Within r2SCAN+rVV10, rock-salt dysprosium monoantimonide is found to have a states at the Fermi level of 0.11 per eV per atom.